Computed values

We ran r2SCAN on Sr3Co(CN)3 (P6_3/m, #176) and found that its density is 3.78 g cm⁻³, its energy above the convex hull of competing phases is -94 meV/atom and its atomisation energy per atom is 5.47 eV atom⁻¹.
When Zr2TaSi2 (P4/mbm) is calculated with r2SCAN, the density is 7.91 g cm⁻³, the energy above the convex hull of competing phases is -12 meV/atom, the atomisation energy per atom is 6.60 eV atom⁻¹ and the total DOS at the Fermi energy is 0.35 per eV per atom.
When ZrMn3Pd12 (P4/mmm) is calculated with r2SCAN, the density is 10.49 g cm⁻³, the energy above the convex hull of competing phases is 5 meV/atom, the atomisation energy per atom is 4.52 eV atom⁻¹ and the total DOS at the Fermi energy is 0.62 per eV per atom.
We ran PBEsol on Ti2NbBi (P42/mmc) and found that its density is 9.04 g cm⁻³, its energy above the convex hull of competing phases is 71 meV/atom and its total DOS at the Fermi energy is 1.71 per eV per atom.
When Y3Co4 (Immm, #71) is calculated with r2SCAN, the density is 6.16 g cm⁻³, the energy above the convex hull of competing phases is 23 meV/atom, the atomisation energy per atom is 4.56 eV atom⁻¹ and the total DOS at the Fermi energy is 0.24 per eV per atom.
When Nb2Mn (I4/mmm, #139) is calculated with r2SCAN, the density is 8.55 g cm⁻³, the energy above the convex hull of competing phases is 82 meV/atom, the atomisation energy per atom is 5.30 eV atom⁻¹ and the total DOS at the Fermi energy is 0.47 per eV per atom.
We ran r2SCAN on cubic Na2WO4 and found that its density is 5.20 g cm⁻³, its energy above the convex hull of competing phases is -78 meV/atom and its atomisation energy per atom is 5.41 eV atom⁻¹.
We ran r2SCAN on Ba8AlRh7F40 (P-1, #2) and found that its density is 5.47 g cm⁻³, its energy above the convex hull of competing phases is 71 meV/atom and its atomisation energy per atom is 4.65 eV atom⁻¹.
We ran r2SCAN on CaNiC (P42/mmc) and found that its density is 3.89 g cm⁻³ and its atomisation energy per atom is 4.83 eV atom⁻¹.
When In11Mo12SbO48 (C2/m, #12) is calculated with r²SCAN+U, the density is 6.33 g cm⁻³ and the energy above the convex hull of competing phases is 17 meV/atom.
We ran r²SCAN+rVV10 on SiSe (Pnma) (no spin) and found that its density is 4.11 g cm⁻³, its atomisation energy per atom is 3.91 eV atom⁻¹ and its total DOS at the Fermi energy is 0.035 per eV per atom.
When Y5AuSe4 (I4/m, #87) is calculated with r2SCAN, the density is 6.48 g cm⁻³, the energy above the convex hull of competing phases is 4 meV/atom, the atomisation energy per atom is 5.25 eV atom⁻¹ and the total DOS at the Fermi energy is 0.27 per eV per atom.